substitutional Ru on one Si site 3.2 Å below the Si-terminated Mo₃Si(110) surface by rev-vdW-DF2 (remark: this method missed its lab check on pure metals) → Ru_Si defect formation energy with chemical potentials from solid Ru and solid Si 1.69 eV
the gas-phase dissociative electron attachment e⁻ + Ir(dmae)2 → Ir(dmae)⁻ + dmae, dmae: 2-dimethylaminoethoxo by ωB97M-V//ωB97X-D3(BJ) (remark: not checked against measurements; a ground state's spin is unsure) → thermodynamic threshold (T = 0 K) 5.24 eV
amorphous InGaZnO4, O atom (bonded to 3 Ga; 3.17 Å from the defect) at interstitial H (charge -1; as H on metal; nearest metals Zn at 1.7 Å, In at 1.9 Å, Zn at 2.7 Å, In at 2.9 Å and Ga at 3.3 Å) by r²SCAN (remark: such values missed their lab check; a learned potential made the glass; usually not the lowest form at this charge; includes a lasting rearrangement of the glass) → ¹⁷O quadrupole coupling C_Q (eQV_zz/h) 4.85 MHz, electric field gradient asymmetry parameter 0.50
α-cristobalite SiO₂(101) surface with 4.9 F atoms per nm², surface Si atom (bonded to 4 O; 2.9 Å below the surface's top heavy atom; one of 4 alike) by r²SCAN on r²SCAN+rVV10 geometries → net Bader charge of the silicon atom in the ground state 3.24 e, QTAIM charge of Si in the presence of the core hole, including the hole's charge 3.52 e
alpha-alumina, Ag incorporated on the Al sublattice, lowest formation energy configuration for each q by HSE06 (remark: the supercell may bias an open shell's anisotropy; not checked against measurements) → formation energy sensitivity to equibiaxial tensile strain in the (001) plane for the defect with charge 0, ∂E_form/∂ε -242 meV/%, ∂E_form/∂ε for [100] uniaxial loading with free lateral relaxation, tensile strain positive, charge 0 -85 meV/%
beta-Si3N4 (P63/m), Fe on Si's site, charge -1, spin 5/2, about Cs symmetry by HSE06 → total spin population on the Fe atoms 4.10 electrons, total spin population on the N atoms 0.77 electrons, total spin population on the Si atoms 0.13 electrons
c-silicon, interstitial N neighboring C on a lattice site, charge 0, C1 symmetry, local vibrational mode: the 5th highest of 5 by r²SCAN → harmonic frequency ω 591 cm-1, harmonic frequency with ¹³C substituted for ¹²C at the defect C atom 574 cm-1, harmonic frequency with one ²⁸Si atom 2.00 Å from the defect's C replaced by ³⁰Si 589 cm-1
monoclinic HfO2 (P21/c), Mg on Hf's site, charge -1, spin 1/2, about C1 symmetry, nucleus: O with 2 Hf at 1.98 to 2.06 Å and 1 Mg at 2.02 Å, 2.78 Å from the atom with the most spin by r²SCAN on HSE06 geometries (remark: this charge is never the stable one; in a test radical the isotropic part was over 25% off the all-electron value) → ¹⁷O isotropic hyperfine coupling constant -7.68 MHz, ¹⁷O anisotropic hfi parameter (A∥ − a)/2 -6.27 MHz
first intermediate of Si–O bond scission in Si(OH)F₂-OSiH₃ (SiO₂ cluster model) by NH₃ in water, 3 further explicit waters, etchant at 1 mol/L, associative path; at this point: adduct by B3LYP-D4/C-PCM → Si(central)–O(leaving) bond length 1.652 Å, new Si–N bond length 1.955 Å, ∠(new ligand–central atom–leaving group) 88 °
pristine W(110), tricarbonyl(trimethylenemethane)ruthenium adsorbed on a full inhibitor layer of acetic acid (bound by AcOH → C2H3O2* + ½ H2; 7.4 per nm²), A = 1.48 nm² per cell by rev-vdW-DF2//r²SCAN+rVV10 (remark: not checked against measurements) → adsorption energy of the intact molecule, negative when bound -0.31 eV
adsorbed CH₂C(C)NCHC on Ni(111) by rev-vdW-DF2 → minimum adsorbate–surface C–Ni distance 1.83 Å, longest intra-adsorbate C-C bond length 1.47 Å, length of the longest C-H bond within the adsorbed species 1.12 Å, length of the longest C-N bond within the adsorbed species 1.38 Å
amorphous ternary oxide containing gallium and zinc in a mole ratio of 5 to 1, O atom (neighbours Ga at 1.82 Å (which has 4 O), Ga at 1.87 Å (4 O), Ga at 2.00 Å (4 O); 2.22 Å from the defect) at an O vacancy (charge +1; the missing O was bonded to 2 Ga and 1 Zn; nearest metals Ga at 1.8 Å, Ga at 2.1 Å, Zn at 2.4 Å, Ga at 2.8 Å and Ga at 3.2 Å) by HSE06 on r²SCAN geometries (remark: a learned potential made the glass; this form is never the stable one in HSE06) → s contribution to the local spin moment in the PAW sphere 0.012 electrons, α minus β p-electron population in the atom's PAW sphere 0.055 electrons
the reaction CHCO* → CH* + CO* on Rh(211) by rev-vdW-DF2 (remark: not checked against measurements) → reaction energy E_rxn, non-interacting separate adsorbates -0.80 eV
InGaZnO4 (R3m) with Y on 25% of the Zn sites (3.1×10²¹ cm⁻³), crystal with Ga and Zn in separate layers, periodic array of neutral dopants, at the undoped r2SCAN lattice, no spin-orbit coupling by r²SCAN (remark: not checked against measurements) → electron–dopant scattering potential (rms matrix element × cell volume) for states 1.12 Å⁻¹ apart and 2.69 eV from the band edge 30 eV Å³
gas-phase reaction In(CF3)Cl2 → InCl2 + CF3 by a collision-limit estimate on PBE0-D3(BJ) (remark: not checked against measurements) → common logarithm of an upper bound on the high-pressure-limit rate constant in s⁻¹ at 200 °C -5.2, common logarithm of an upper bound on the high-pressure-limit rate constant in s⁻¹ at 300 °C -1.1, common logarithm of an upper bound on the high-pressure-limit rate constant in s⁻¹ at 400 °C 1.7
4H-silicon carbide, Se incorporated on the C sublattice, 4H, hex. C lattice site, uncharged by r²SCAN → shortest Se–Si distance around Se (×3) 2.24 Å, Se–Si bond-stretching force constant (3 nearest Si neighbours) 11.0 eV/Å², separation between selenium and its 4th closest neighboring silicon atom 2.47 Å, Se–Si stretching force constant for the 4th nearest Si atom 3.0 eV/Å²